Compound & System & Functional & Remark & Lower limit on log10 of the uptake rate on H-terminated Si normalized to that on SiO2 at 250 °C & Lower limit on log10 of the uptake rate on H-terminated Si normalized to that on SiO2 at 400 °C & Lower limit on log10 of the uptake rate on H-terminated Si normalized to that on SiO2 at 550 °C & Upper bound on log10 of the ratio of the uptake rate on H-terminated Si to that on SiO2 at 250 °C & Upper bound on log10 of the ratio of the uptake rate on H-terminated Si to that on SiO2 at 400 °C & Upper bound on log10 of the ratio of the uptake rate on H-terminated Si to that on SiO2 at 550 °C \\
\hline
Si(100)-(2×1), with one H on each dimer atom versus amorphous SiO2 with 4.1 OH per nm² & initial uptake of Si2Cl6 with no inhibitor, precursor at 10 Pa & transition-state theory on rev-vdW-DF2//r²SCAN+rVV10 (no better than guessing on published processes) & this method missed its lab check on sticking probabilities; first steps on ideal surfaces, not a film's selectivity; one patch of a glass that a learned potential made; the limits are for a further step that takes 1 s or no time; the slab has a lower form; this approach missed its lab check on selectivity; uptake on SiO2 may be too low & -9.7 & -7.3 & -5.8 & -6.6 & -4.9 & -3.8 \\